Computed values

oxygen vacancy near the a-Al2O3/a-SiO2 interface (3-coordinated site (all Al) in amorphous Al2O3, 3.7 Å away from interface 1) was studied in hybrid DFT (HSE06) (remark: one site in one model; a metastable level; includes a wider rearrangement of the stack; not converged with the cell's size; a lower structure may be missing; this method missed its lab check; includes rebonding), where its vertical charge transition level above the VBM of amorphous Al2O3 (charge +1 → +2) equals 2.05 eV, its E_relax after vertical transition (+1 → +2) equals 2.33 eV and its mass-weighted atomic displacement on charge capture or emission, ΔQ (+2/+1) equals 6.0 amu^½ Å.